Formula & Space group & System & Method & Remark & Result & experimental value \\
\hline
zinc-blende AlAs (110) surface & - & 10.0-Å-thick slab & r2SCAN & - & average nearest-neighbour interatomic distance 2.437 angstrom; z_max − z_min of the slab's atomic positions 8.445 angstrom; shortest interatomic contact 2.415 angstrom & - \\
NiPtCoFe & Pmmm, #47 & biaxially strained by -1% in the (001) plane (tetragonal {001}) & LDA & - & DOS near EF (about ±0.4 eV) 0.921 states/eV per atom; spin polarization around the Fermi energy -40.22 %; max. atomic spin moment ms 2.890 μB & - \\
GaSb (100) surface & I4̄m2, #119 & 13.9-Å-thick slab & r2SCAN & - & DOS near EF (about ±0.2 eV) 0.413 states/eV per atom & - \\
3C-SiC (110) surface & F4̄3m, #216 & H-terminated 10.8 Å slab & r2SCAN & - & electron affinity (EA) 3.07 eV & - \\
rock-salt BiY & Fm3̄m, #225 & - & PBEsol & - & enthalpy of formation -0.97 eV/atom & formation enthalpy -44 kcal/mol, or -0.954 eV/atom (NaCl type) \\
YLaO₃ & P3m1, #156 & neutral O vacancy (12-fold site), supercell size: 30 atoms & HSE06 & - & calculated largest spacing between adjacent energy levels near the Fermi level 3.434 eV; calculated E_LUMO − E_HOMO 1.722 eV & - \\
AlGaInP₃ (112̄0) surface & P3m1, #156 & 5.9-Å-thick slab & PBE+D3 & doubtful: it includes the strain energy of another functional's geometry & surface energy 0.92 J/m^2 & - \\
TiSiO₄ (010) surface & Cmmm, #65 & 6.2-Å-thick slab & MACE-MPA-0+D3(BJ) (machine-learned potential) & - & surface energy 0.99 J/m^2 & - \\